{"compound": "4H-SiC", "space_group": "P63mc", "system": "Mg on Si's site next to O on C's site, in its lowest form at each charge", "method": "r²SCAN", "remark": "not checked against measurements", "charge-state -1 relaxation volume, Fermi level pinned to the valence band edge [Å^3]": 7.2, "relaxation volume for q = -1, EF at the CBM [Å^3]": 6.9, "dE_f/dε_∥ ((001) biaxial strain, tension positive, charge state -1, EF = E_VBM) [meV/%]": -105, "strain sensitivity of the defect formation energy under [100] uniaxial tensile stress, signed minimum over orientations (q = -1, Fermi level at VBM) [meV/%]": -51, "maximum strain derivative of the defect formation energy over orientations, uniaxial tension along [100], charge state -1, Fermi level at the VBM [meV/%]": -24}
{"compound": "RhSi", "space_group": "Pnma", "system": "interstitial He, most stable site, He next to 4 Si and 5 Rh", "method": "r²SCAN", "remark": "rough, from a coarse k-mesh", "defect relaxation volume [Å^3]": 5.7}
{"compound": "Ta", "space_group": "Im3̄m, #229", "system": "diffusion of interstitial Ar, at the highest saddle for diffusion in three dimensions, Ar next to 4 Ta", "method": "r²SCAN", "remark": "rough, from a coarse k-mesh", "defect relaxation volume [Å^3]": 23.4}
{"compound": "rutile SnO2", "space_group": "P42/mnm", "system": "interstitial Hf, in the lowest form on its migration path", "method": "r²SCAN", "remark": "not checked against measurements", "charge-state +4 relaxation volume, Fermi level pinned to the valence band edge [Å^3]": 17.0, "relaxation volume for q = +4, EF at the CBM [Å^3]": 51.3}